Calculated properties

Mo2CH (P-3m1) | r²SCAN | formation energy per atom: 0.05 eV atom⁻¹
CaBeO<sub>2</sub> (I-42d) | an optimally tuned hybrid (PBE-based) | theoretical difference between the minimum direct gap and the fundamental gap with the optimally tuned hybrid functional: 0.00 eV | short-range HFX fraction α<sub>SR</sub> (tuned): 31.1 % | ⟨r²⟩ − ⟨r⟩² of the Wannier function used for tuning: 1.08 Å²
ScTaN2 (P63/mmc), (10-14) surface | r²SCAN | surface energy σ: 2.89 J m-2
Ba<sub>2</sub>AgBiTi<sub>4</sub>O<sub>12</sub> (Amm2) | r2SCANh, of the electrons alone, at long wavelengths | n<sub>max</sub> − n<sub>min</sub>: 0.103 | refractive index n: 2.256